Computed values

formula  space group  case  theory  remark  result
NaLiTe$_{2}$  P6$_{3}$/mmc, hexagonal  -  GGA-PBEsol  -  electronic density of states near the Fermi level (within about 0.2 eV) 0.114 states/eV per atom
V3Co  Pm-3n  +1.6% biaxial strain in the (001) plane  WC  doubtful  electronic density of states near the Fermi level (within about 0.2 eV) 0.784 states/eV per atom
BiInO$_{2}$Se  I4mm, tetragonal  -  r²SCAN+rVV10  -  electronic density of states near the Fermi level (within about 0.2 eV) 0.123 states/eV per atom
NaScMn$_{4}$As$_{4}$  C2/m, monoclinic  -  GGA-PBEsol  -  electronic density of states near the Fermi level (within about 0.2 eV) 0.605 states/eV per atom; spin polarization around the Fermi energy -24.72 %; maximum local spin moment 1.917 μ_B
Tl  Fm-3m, cubic  -  rSCAN  -  electronic density of states near the Fermi level (within about 0.2 eV) 0.512 states/eV per atom; average band velocity magnitude at E$_{F}$ 12.23 10⁵ m/s
PtMg2  Fm-3m  -  GGA-PBE  -  electronic density of states near the Fermi level (within about 0.2 eV) 0.294 states/eV per atom; average band velocity magnitude at E$_{F}$ 9.733 10⁵ m/s; Voigt–Reuss–Hill shear modulus 25.40 GPa; Hill Young's modulus E$_{H}$ 67.90 GPa; single-crystal elastic constant C11 109.3 GPa; single-crystal elastic constant C12 49.08 GPa
IrSi$_{2}$  Fm-3m, cubic  ε_[001] = +1.2%, uniaxial  r²SCAN  -  electronic density of states near the Fermi level (within about 0.2 eV) 0.319 states/eV per atom; average band velocity magnitude at E$_{F}$ 8.636 10⁵ m/s; strain energy 0.026 meV atom⁻¹; longitudinal stress in uniaxial tension (+) or compression (−) 0.220 GPa
Hf$_{2}$Zr$_{3}$N$_{5}$  R-3m, rhombohedral  -  r²SCAN  -  electronic density of states near the Fermi level (within about 0.2 eV) 0.327 states/eV per atom
rock salt ScAs  Fm-3m, cubic  -  LAK  -  electronic density of states near the Fermi level (within about 0.2 eV) 0.096 states/eV per atom
TiNiSi$_{4}$  Amm2, orthorhombic  -  GGA-PBE  -  electronic density of states near the Fermi level (within about 0.2 eV) 0.556 states/eV per atom
B2 RuAl  -  -  LDA  -  electronic density of states near the Fermi level (within about 0.2 eV) 0.750 states/eV per atom; average band velocity magnitude at E$_{F}$ 5.833 10⁵ m/s
AuSbO$_{2}$  R-3m, rhombohedral  5 GPa  GGA-PBEsol  doubtful  electronic density of states near the Fermi level (within about 0.2 eV) 0.088 states/eV per atom